Computed values

## antipolar orthorhombic (Pbca) Hf0.5Zr0.5O2 with S on 3.12% of the anion sites, stress-free, one quasi-random Hf16Zr16O62S2 cell
r2SCAN+rVV10 results
remark: not checked against measurements
energy referenced to the polar Pca21 structure: -21.9 meV per formula unit

## gaseous IrH(acac)Cl, acac: acetylacetonate
ωB97M-V//ωB97X-D3(BJ) results
E(triplet) − E(singlet): 31.7 kJ/mol

## the gas-phase dissociative electron attachment e⁻ + guan → (CH3)2CHNC(N(CH3)2)NC(CH3)2 + H⁻, parent molecule: the neutral radical of the N,N'-diisopropyl-2-dimethylamidoguanidinato ligand
B2GP-PLYP-D3(BJ)//ωB97X-D3(BJ) results
remark: not checked against measurements
thermodynamic threshold energy at 0 K: 0.43 eV

## O-site N dopant in amorphous InGaZnO (In/Ga/Zn = 2/1/1), charge 0, with N bonded to Ga at 1.85 Å, Zn at 1.93 Å, In at 2.12 Å
r2SCAN results
remark: a learned potential made the glass
net charge on that N (Bader partitioning): -1.13 e

## c-In<sub>2</sub>O<sub>3</sub>, oxygen self-interstitial (O<sub>i</sub>), in its lowest form at each charge
DD-r2SCAN results
remark: not checked against measurements
relaxation volume in charge state 0: 7.8 Å³
minimum dE_f/dε over defect orientations for biaxial tensile strain in the (001) plane, charge state 0: -113 meV/%
maximum dE_f/dε over defect orientations for biaxial tensile strain in the (001) plane, charge state 0: -61 meV/%
strain derivative of the defect formation energy for uniaxial stress along [110] (tensile strain positive), charge state 0, minimum over defect orientations: -71 meV/%
dE_f/dε for uniaxial stress ∥ [110] (ε > 0 in tension, q = 0, max. over orientations): -6 meV/%

## initially bare Al(111), after adsorbing 7.3 H per nm², removal of one surface atom as AlH3(g), 0.83 nm² cell
r2SCAN+rVV10 results
remark: not checked against measurements; a rebuilt layer, which a real surface needn't reach; an upper bound
lowest-energy removal cost among the sites examined, any ligands taken off the surface: 1.74 eV

## nitrogen substituting for oxygen in amorphous indium gallium oxide with In:Ga = 2:1, at an O site originally bonded to Ga at 1.87 Å, Ga at 1.89 Å, In at 2.41 Å, In at 2.47 Å
HISS results
remark: a learned potential made the glass; not checked against measurements, and a related check on crystals missed; a single hole may be bound too weakly; one site in one model; a lower form of another sort isn't counted
U_eff: -0.47 eV

## InGaZnO<sub>4</sub> (amorphous), O atom (bonded to 2 In, 1 Ga and 1 Zn; 3.55 Å from the defect) at an O vacancy holding one H (charge +1; as H on metal; the missing O was bonded to 1 In and 3 Ga; nearest metals Ga at 2.0 Å, Ga at 2.3 Å, Ga at 2.4 Å, In at 2.5 Å and Ga at 3.7 Å)
LAK on r2SCAN geometries results
remark: such values missed their lab check; a learned potential made the glass
electric quadrupole coupling constant C_Q of the O-17 nucleus: -2.87 MHz

## amorphous InGaZnO_x (In/Ga/Zn molar ratio 10/1/1), In atom (neighbours O at 2.09, 2.15, 2.18, 2.25 and 2.57 Å; nearest metal In at 3.20 Å; 2.31 Å from the defect) at an O vacancy (charge +1; the missing O was bonded to 4 In; nearest metals In at 2.2 Å, In at 2.3 Å, In at 2.4 Å and In at 2.7 Å)
r2SCAN results
remark: not checked against measurements; a learned potential made the glass; it may ionize in a larger cell; this method's Ga and In couplings were 30 to 70% too small in two measured radicals; the isotropic part lacks core polarization; this form is never the stable one in HSE06
¹¹⁵In Fermi contact hyperfine coupling: 549 MHz
smallest-magnitude principal value of the ¹¹⁵In hyperfine tensor: 538 MHz
principal hyperfine parameter A<sub>ii</sub> of ¹¹⁵In (second largest in magnitude): 540 MHz
largest-magnitude principal value of the ¹¹⁵In hyperfine tensor: 569 MHz

## the reaction CCN* → C2* + N* on Ru/Si-terminated CsCl-type RuSi(110)
harmonic transition-state theory on rev-vdW-DF2 results
remark: this method missed its lab check on barriers; a much lower path may exist
log10 of the forward rate constant in s⁻¹ at 200 °C: -10.2
log10 of the forward rate constant in s⁻¹ at 300 °C: -6.4
log10 of the forward rate constant in s⁻¹ at 400 °C: -3.7
log10 k<sub>b</sub> (s⁻¹ per site, unit coverages) at 300 °C: -0.9

## Si(110) slab with H atoms on the remaining surface sites, band of the Si-H stretch of SiH bonded to three Si (3 modes per cell) at the reacting site before the step Cl* + H* → HCl(g) (at two bonded surface atoms (Si-Cl and Si-H)), 1.3 nm² cell
rev-vdW-DF2 results
mean length of the bonds involved in the stretch: 1.504 angstrom

## dissociation of adsorbed Cp into adsorbed cyclo[CCHCHCHCH] and an adsorbed H atom on the Al-terminated Al<sub>3</sub>Ti(110) surface
harmonic transition-state theory on r2SCAN+rVV10//rev-vdW-DF2 results
remark: the same calculation in rev-vdW-DF2 missed its lab check on barriers
log10 of the forward rate constant in s⁻¹ at 200 °C: 3.8
log10 of the forward rate constant in s⁻¹ at 300 °C: 5.3
log10 of the forward rate constant in s⁻¹ at 400 °C: 6.4
log10 k<sub>b</sub> (s⁻¹ per site, unit coverages) at 300 °C: 9.0

## electron-induced loss of a singly charged fluorine cation from gas-phase MnO<sub>2</sub>F leaving neutral MnO<sub>2</sub> and 2 free electrons
CCSD(T)//ωB97X-D3(BJ) results
remark: not checked against measurements; some of this molecule's thresholds have a large triples correction; a ground state's spin is unsure; spin-contaminated
thermodynamic threshold energy at 0 K: 21.93 eV

## HCOOH(ads) → COOH(ads) + H(ads) on Mo(110) at a Br precoverage of 5.3 nm⁻², 1.12 nm² cell
harmonic transition-state theory on r2SCAN+rVV10//rev-vdW-DF2 results
remark: the same calculation in rev-vdW-DF2 missed its lab check on clean surfaces' barriers; the layer rearranges into a higher form than its reference, and a lower one may exist; the barrier may be too high, as the path starts above the reactants' lowest state
log10 of the forward rate constant in s⁻¹ at 200 °C: 9.8
log10 of the forward rate constant in s⁻¹ at 300 °C: 10.5
log10 of the forward rate constant in s⁻¹ at 400 °C: 11.0
log10 k<sub>b</sub> (s⁻¹ per site, unit coverages) at 300 °C: 3.0

## Al<sub>12</sub>Mo (space group Im-3)
rev-vdW-DF2 results
formation enthalpy: -0.12 eV atom⁻¹

## Si<sub>3</sub>Ge (P-4m2) with a substitutional As concentration of 7.5×10²⁰/cm³ (6.25% of Ge lattice sites), ordered alloy, periodic array of neutral dopants, at the undoped r2SCAN lattice, no spin-orbit coupling
TASK on r2SCAN geometries results
remark: the same calculation in HSE06 missed its lab check
optical effective mass of the undoped host in the rigid-band approximation at the same electron concentration: 0.433 m_0
unscreened intraband plasma energy ħω_p of the dopant-free host with the Fermi level rigidly shifted to the same electron density: 1.55 eV

## clean, 2×1-reconstructed three-layer Ge film on Si(001), reaction SiHCl3(g) → SiHCl2* + Cl* (dissociative adsorption; the two halves go to the two atoms of one dimer) at whichever two nearby dimer atoms give the lowest path (bare Ge and bare Ge), 2.36 nm² cell
r2SCAN+rVV10 results
ZPE shift of the forward reaction barrier, from the adsorbed state: -0.02 eV
ZPE correction to the transition state energy, referenced to the separated reactants: -0.01 eV
zero-point energy correction to the adsorption energy before reaction: 0.01 eV
ΔZPE of reaction (separated reactants → product): 0.01 eV

## HfSiO4 (space group I41/amd), N on O's site, charge 0, spin 1/2, about Cs symmetry, nucleus: Hf with 7 O at 2.11 to 2.31 Å and 1 N at 2.27 Å, 2.27 Å from the atom with the most spin
PBEsol on HSE06 geometries results
net unpaired spin inside the atomic Voronoi polyhedron: -0.009 electrons

## WF<sub>6</sub> on unpassivated, bare Rh(111), coverage 1.01 per nm², intact
vdW-DF2 results
d<sub>min</sub>(W_ads-Rh_surf): 2.42 angstrom

## formation of IrF* and HF* from IrF<sub>2</sub>* and H* on the Si-terminated (011) facet of IrSi (unit cell with b < a < c)
r2SCAN+rVV10//rev-vdW-DF2 results
remark: this method puts whole depositions too far uphill
ΔE<sub>rxn</sub> (species adsorbed separately): -0.03 eV

## the reaction Al(CH3)* → Al* + CH3* on Ru(0001)
harmonic transition-state theory on optB88-vdW//rev-vdW-DF2 results
remark: the same calculation in rev-vdW-DF2 missed its lab check on barriers
log10 of the forward rate constant in s⁻¹ at 200 °C: 2.7
log10 of the forward rate constant in s⁻¹ at 300 °C: 4.2
log10 of the forward rate constant in s⁻¹ at 400 °C: 5.3
log10 k<sub>b</sub> (s⁻¹ per site, unit coverages) at 300 °C: 8.2

## SiFI* → SiF* + I* step on the Si-terminated RhSi(011) slab (MnP prototype, axes b < a < c)
rev-vdW-DF2 results
remark: this method missed its lab check
activation energy from the adsorbed reactant: 0.38 eV

## Cu<sub>2</sub>CaGe<sub>2</sub> (space group I4/mmm)
HSE06 results
remark: not checked against measurements
ρ₀λ product along a (constant mean free path approximation): 14.7 ×10⁻¹⁶ Ω m²
product of bulk resistivity and electron mean free path for current along c, with constant mean free path: 9.66 ×10⁻¹⁶ Ω m²
directionally averaged resistivity–mean free path product, constant-λ approximation: 12.5 ×10⁻¹⁶ Ω m²

## gas-phase reaction TiCl3Br → TiCl3 + Br
r2SCAN-D4//PBE0-D3(BJ) results
ΔH<sub>diss</sub>(298 K) of the bond: 338.8 kJ/mol

## single Ir atom on freestanding 1T-PtS<sub>2</sub> monolayer with one S vacancy in the top S layer, where it lands from above, in a periodic sheet of 47 atoms
HSE06+rVV10 on r2SCAN+rVV10 geometries results
HOMO energy relative to the vacuum level on the atom's side: -6.82 eV
absolute LUMO level on the vacuum scale, atom side: -4.65 eV

## InN, averaged over directions
PBEsol (partly with r2SCAN force constants) + Boltzmann transport (3- and 4-phonon and isotope scattering) results
remark: the host's gap nearly or wholly closes in this functional; only informally compared with measurements
phonon thermal conductivity k<sub>ph</sub> at 300 K for a Casimir length of 20 nm: 12.3 W/(m·K)
phonon thermal conductivity k<sub>ph</sub> at 300 K for a Casimir length of 100 nm: 33.9 W/(m·K)
phonon thermal conductivity k<sub>ph</sub> at 300 K for a Casimir length of 1000 nm: 76.7 W/(m·K)

## Sr<sub>3</sub>Li<sub>4</sub>Sb<sub>4</sub> (space group Immm), r2SCAN structure, axes a < b < c
HSE06 + Boltzmann transport with a constant relaxation time results
remark: the same calculation in r2SCAN missed its lab check on Hall coefficients for a constant mean free path; without dispersion, so weakly bound layers or chains may lie too far apart; its Fermi surface is small, so slight doping could change this greatly; a component's sign depends on the scattering that is assumed; so anisotropic that a polycrystal's value can lie far from the mean
normal Hall coefficient at 295 K (low field along a, negative for n-type conduction): 116 ×10⁻¹⁰ m³/C
ordinary low-field Hall coefficient R<sub>H</sub> for B ∥ b at 295 K (negative for electrons): 449 ×10⁻¹⁰ m³/C
295 K low-field ordinary Hall coefficient (B along c, electrons negative, holes positive): 201 ×10⁻¹⁰ m³/C
orientationally averaged weak-field ordinary Hall coefficient at 295 K: 255 ×10⁻¹⁰ m³/C

## a-Si<sub>3</sub>N<sub>4</sub> with chemisorbed WCl<sub>4</sub> (NH<sub>2</sub>: 4.3 nm⁻², NH: 4.3 nm⁻², formed via N-H* + WCl<sub>5</sub> → N-WCl<sub>4</sub>* + HCl), H2 adsorbed, 1.16 nm² cell, gas at 10 Pa
transition-state theory on r2SCAN+rVV10 results
remark: not checked against measurements; one patch of a glass that a learned potential made; the slab has a lower form
log10 of the equilibrium site occupancy (fraction of sites) by the intact molecule at 250 °C, neglecting reactions: -8.0

## 3-layer WS<sub>2</sub> slab with the stacking sequence AbA BcB CaC, sites lettered from the bottom, anions in capitals, in an applied vertical field D/ε0, positive upward, atoms held fixed
LDA results
remark: not checked against measurements
out-of-plane electronic polarisability per unit area over ε_0 (gradient of the potential step against field): 15.52 angstrom

## Sc-doped m-ZrO<sub>2</sub> (P21/c), 12.5 cat% Sc, with 3.12% compensating O vacancies, stress-free, one quasi-random Zr28Sc4O62 cell
r2SCAN+rVV10 results
remark: not checked against measurements
direction-averaged optical permittivity: 4.76

## amorphous InGaZnO_x (In/Ga/Zn molar ratio 2/3/1), O atom (bonded to 2 In and 1 Ga; 3.00 Å from the defect) at interstitial H (charge +1; as a hydroxyl; nearest metals Ga at 2.4 Å, Zn at 2.8 Å, In at 2.8 Å, In at 3.4 Å and In at 3.5 Å)
r2SCAN results
remark: not checked against measurements; a learned potential made the glass; without the cell's charged background, about 0.2 eV higher per unit of positive charge; with the core hole its sign may differ
O 1s binding energy shift without final-state effects, relative to the O average in the defect-free film: -0.06 eV
O 1s binding energy shift in the initial-state approximation, relative to the same atom without the defect: 0.07 eV

## WSi2 (space group I4/mmm), C11b structure, in shear on (011) along [100], other stresses relaxed
r2SCAN results
shear force per unit deformed area at 1.4% shear strain: 3.07 GPa
shear force per unit deformed area at 3.5% shear strain: 7.59 GPa
shear force per unit deformed area at 7% shear strain: 14.8 GPa
shear force per unit deformed area at 10.5% shear strain: 21.2 GPa
shear force per unit deformed area at 14% shear strain: 26.3 GPa